First-principles data

Formula & Space group & System & Method & Remark & Result & experiment \\
\hline
zinc-blende SiGe & F-43m & B on Ge's site next to a vacancy of Si, an ordered alloy, net spin 2 μB at charge -1 and 1 μB at charge -2 & DFT-r2SCAN & the spin is unsure; the pair isn't bound at some charges; this method missed its lab check & double acceptor level (−1/−2) above Ev 0.65 eV; double acceptor level (−1/−2) below Ec 0.12 eV & - \\
rutile germanium(IV) oxide & P42/mnm, #136 & substitutional F impurity at the O site & r2SCAN with HSE06 band edges + a hydrogenic model with r2SCAN's band mass & the host's gap may be too narrow; this method missed its lab check & donor level (+1/0) above Ev 3.73 eV; donor level (+1/0) below Ec 0.02 eV & - \\
CuAu-I ordered GaInAs2 & - & substitutional Pt impurity at the Ga site, N↑ − N↓ equivalent to 1 μB at q = 0 and 0 μB at q = -1 & HISS & this method missed its lab check & acceptor level (0/−1) above Ev 0.59 eV; acceptor level (0/−1) below Ec 0.36 eV & - \\
isolated sodium adatom on an unsupported 2H-WSe2 monolayer & - & - & dielectric-dependent range-separated hybrid r2SCAN & depends on the cell's size; such values missed their lab check & donor level (+1/0) above Ev 1.85 eV; donor level (+1/0) below Ec 0.73 eV; (+1/0) transition level referenced to vacuum -3.92 eV & - \\
m-zirconium(IV) oxide & - & substitutional Te impurity at the O site, O site, CN = 3 (Zr), d_avg = 2.09 Å, M = 1 μB (q = +1), 0 μB (q = 0) & DD-r2SCAN & it has rearranged away from the named sites; one charge is never the lowest (negative U) & donor level (+1/0) above Ev 3.00 eV; donor level (+1/0) below Ec 3.01 eV & - \\
alpha-aluminum(III) oxide & R-3c, #167 & substitutional Os impurity at the Al site, N↑ − N↓ equivalent to 2 μB at q = +3 and 3 μB at q = +2 & HISS & this method missed its lab check & triple donor level (+3/+2) above Ev 0.35 eV; triple donor level (+3/+2) below Ec 9.09 eV & - \\
N occupying the oxygen site in a-InGaZnO4 & - & in place of an O atom that had two Ga neighbors at 1.85 and 1.86 Å and one Zn neighbor at 2.11 Å & DFT-HSE06 & a learned potential made the glass; not checked against measurements, and a related check on crystals missed; one site in one model; includes a lasting rearrangement of the glass & transition level (+1/−1) above Ev 1.65 eV & - \\
zinc telluride & - & Ni interstitial & DFT-HSE06 & a lower state may be missing; spin-orbit coupling matters here, and is left out; less sure for a partly filled d or f shell; this method missed its lab check & donor level (+1/0) above Ev 1.19 eV; donor level (+1/0) below Ec 1.13 eV & - \\
gallium monoarsenide & - & substitutional Ru impurity at the Ga site, N↑ − N↓ equivalent to 0 μB at q = +1 and 1 μB at q = 0 & HISS & this method missed its lab check & donor level (+1/0) above Ev 0.61 eV; donor level (+1/0) below Ec 1.10 eV & - \\
zinc-blende AlP & F-43m & interstitial C & DFT-HSE06 & a lower state may be missing; a charge may not be stable; this method missed its lab check & double donor level (+2/+1) above Ev 0.21 eV; double donor level (+2/+1) below Ec 2.07 eV; double acceptor level (−1/−2) above Ev 2.17 eV; double acceptor level (−1/−2) below Ec 0.12 eV & - \\
free-standing Janus MoSSe ML (2H) containing C at one S site & - & - & rev-vdW-DF2 & such values missed their lab check & donor level (+1/0) above Ev -0.29 eV; donor level (+1/0) below Ec 1.91 eV; (+1/0) transition level referenced to vacuum -6.15 eV; acceptor level (0/−1) above Ev 1.27 eV; acceptor level (0/−1) below Ec 0.34 eV; (0/-1) transition level referenced to vacuum -4.59 eV & - \\
β-Si3N4 & P63/m & vanadium (V, which isn't a vacancy) on Si's site, net spin 2 μB at charge -1 and 3 μB at charge -2 & HISS & this method missed its lab check & double acceptor level (−1/−2) above Ev 5.50 eV; double acceptor level (−1/−2) below Ec 1.12 eV & - \\
wurtzite cadmium(II) selenide & - & substitutional P impurity at the Cd site & r2SCAN+rVV10 with HSE06 band edges & spin-orbit coupling matters here, and is left out & donor level (+1/0) above Ev 1.48 eV; donor level (+1/0) below Ec 0.10 eV & - \\
an extra Sr atom in hydrogenated amorphous silicon carbonitride (SiCN:H) with 39% H & - & mean over cells' lowest sites & DD-PBE0 on r2SCAN geometries & not checked against measurements; the glass is a bond-switching model; a charge between them is left out, as it didn't stay on the guest & transition level (+2/0) above Ev 2.73 eV & - \\
boron nitride & F-43m, #216 & C interstitial & r2SCAN with HSE06 band edges & a lower state may be missing; the host's gap may be too narrow & double donor level (+2/+1) above Ev 1.07 eV; double donor level (+2/+1) below Ec 4.71 eV; donor level (+1/0) above Ev 2.64 eV; donor level (+1/0) below Ec 3.15 eV; acceptor level (0/−1) above Ev 4.16 eV; acceptor level (0/−1) below Ec 1.63 eV & - \\
4H-SiC & P63mc & Cl on C's site, on the hexagonal site of C, net spin 0 μB at charge +1 and 1 μB at charge 0 & DFT-HSE06 & the spin is unsure & donor level (+1/0) above Ev 2.52 eV; donor level (+1/0) below Ec 0.62 eV & - \\
Ga monovacancy in a free-standing GaSe monolayer & - & - & r2SCAN+rVV10+SOC & such values missed their lab check & donor level (+1/0) above Ev 0.17 eV; donor level (+1/0) below Ec 2.39 eV; (+1/0) transition level referenced to vacuum -5.88 eV; acceptor level (0/−1) above Ev 0.68 eV; acceptor level (0/−1) below Ec 1.89 eV; (0/-1) transition level referenced to vacuum -5.38 eV & - \\
interstitial O in amorphous In-Ga-Zn oxide (In:Ga:Zn = 1:2:1) & - & at a site where it rests at charge 0 as a peroxide ion, with O bonded to Zn at 2.04 Å, Zn at 2.04 Å, Zn at 2.05 Å, and O bonded to Ga at 2.01 Å, In at 2.20 Å & DFT-r2SCAN & a learned potential made the glass; not checked against measurements, and a related check on crystals missed; one site in one model; includes a lasting rearrangement of the glass & transition level (0/−2) above Ev 0.63 eV & - \\
lanthanum interstitial in amorphous Ga2O3 & - & most stable site in each amorphous cell, cell-averaged & HSE06 on r2SCAN geometries & not checked against measurements; a learned potential made the glass; a charge between them is left out, as it didn't stay on the guest & transition level (+3/+1) above Ev 3.06 eV & - \\
Al7InN8 & Cm, #8 & Ta interstitial, chemically ordered alloy & DFT-HSE06 & a lower state may be missing; spin-orbit coupling matters here, and is left out; less sure for a partly filled d or f shell; the host's gap may be too narrow; this method missed its lab check & transition level (+4/+3) above Ev 1.72 eV; transition level (+4/+3) below Ec 2.83 eV; triple donor level (+3/+2) above Ev 2.60 eV; triple donor level (+3/+2) below Ec 1.95 eV & - \\
a vacancy of Mo in free-standing monolayer MoS2 (2H) under 2% biaxial compression & - & - & dielectric-dependent range-separated hybrid r2SCAN & such values missed their lab check & donor level (+1/0) above Ev 0.59 eV; donor level (+1/0) below Ec 2.42 eV; (+1/0) transition level referenced to vacuum -5.98 eV; acceptor level (0/−1) above Ev 1.63 eV; acceptor level (0/−1) below Ec 1.38 eV; (0/-1) transition level referenced to vacuum -4.95 eV & - \\
tetragonal lead(II) titanate & P4mm, #99 & substitutional H impurity at the O site, lattice site of multiplicity 1 and Wyckoff letter b, bonded to 1 Ti, bond lengths averaging 1.76 Å & DFT-HSE06 & the host's gap is unsure; this method missed its lab check & donor level (+1/0) above Ev 2.33 eV; donor level (+1/0) below Ec 0.82 eV & - \\
CuAu-ordered AlGaAs2 & P-4m2, #115 & C interstitial, chemically ordered alloy & DD-RSH-CAM & a lower state may be missing; a charge may not be stable; this method missed its lab check & acceptor level (0/−1) above Ev 1.30 eV; acceptor level (0/−1) below Ec 0.73 eV; double acceptor level (−1/−2) above Ev 1.51 eV; double acceptor level (−1/−2) below Ec 0.52 eV & - \\
interstitial Mo inside the layer in free-standing monolayer 2H-MoTe2 & - & - & DFT-HSE06 & such values missed their lab check & acceptor level (0/−1) above Ev 1.23 eV; acceptor level (0/−1) below Ec 0.34 eV; (0/-1) transition level referenced to vacuum -3.98 eV & - \\
zinc monoselenide & - & H interstitial & DD-RSH-CAM & this method missed its lab check & transition level (+1/−1) above Ev 2.01 eV; transition level (+1/−1) below Ec 1.07 eV & - \\
lead zirconate titanate 50/50 & R3m, #160 & substitutional Ru impurity at the Ti site & DFT-HSE06 & less sure for a partly filled d or f shell; the host's gap is unsure & donor level (+1/0) above Ev 1.50 eV; donor level (+1/0) below Ec 2.43 eV; acceptor level (0/−1) above Ev 2.09 eV; acceptor level (0/−1) below Ec 1.83 eV; double acceptor level (−1/−2) above Ev 2.74 eV; double acceptor level (−1/−2) below Ec 1.18 eV & - \\
2H-molybdenum(IV) selenide & - & substitutional Sn impurity at the Mo site & DFT-HSE06 & a charge may not be stable & donor level (+1/0) above Ev 0.01 eV; donor level (+1/0) below Ec 1.40 eV & - \\
carbon & Fd-3m, #227 & Pt interstitial & DD-RSH-CAM & a lower state may be missing; spin-orbit coupling matters here, and is left out; less sure for a partly filled d or f shell; not converged with the cell's size; this method missed its lab check & double donor level (+2/+1) above Ev 0.72 eV; double donor level (+2/+1) below Ec 4.83 eV; donor level (+1/0) above Ev 2.07 eV; donor level (+1/0) below Ec 3.49 eV; acceptor level (0/−1) above Ev 3.10 eV; acceptor level (0/−1) below Ec 2.46 eV & - \\
aluminium arsenide & - & substitutional H impurity at the As site & DFT-HSE06 & a charge may not be stable & acceptor level (0/−1) above Ev 1.70 eV; acceptor level (0/−1) below Ec 0.39 eV; double acceptor level (−1/−2) above Ev 1.87 eV; double acceptor level (−1/−2) below Ec 0.22 eV & - \\
hafnium(IV) oxide & Pca21, #29 & substitutional Re impurity at the Hf site & DD-RSH-CAM & spin-orbit coupling matters here, and is left out; less sure for a partly filled d or f shell & triple donor level (+3/+2) above Ev 1.98 eV; triple donor level (+3/+2) below Ec 5.13 eV; double donor level (+2/+1) above Ev 2.25 eV; double donor level (+2/+1) below Ec 4.85 eV; donor level (+1/0) above Ev 3.45 eV; donor level (+1/0) below Ec 3.66 eV & - \\
zinc monoxide & - & substitutional Ag impurity at the Zn site & DFT-HSE06 & less sure for a partly filled d or f shell; the host's gap may be too narrow & donor level (+1/0) above Ev 0.33 eV; donor level (+1/0) below Ec 2.21 eV; acceptor level (0/−1) above Ev 1.12 eV; acceptor level (0/−1) below Ec 1.42 eV & ZnO (P63mc): defect level above the valence band 200 meV (for Ag, acceptor, on Zn site), defect level below the conduction band 0.23 eV (for Ag, acceptor, Zn site) \\
elemental silicon & - & pair made of a C substitutional and the Cr interstitial, ground-state configuration in each charge state & DFT-r2SCAN & the pair may not be bound & donor level (+1/0) above Ev 0.28 eV; pressure coefficient of ε(+1/0) − EV 41 meV/GPa; ∂(E_CBM − ε(+1/0))/∂P -59 meV/GPa & - \\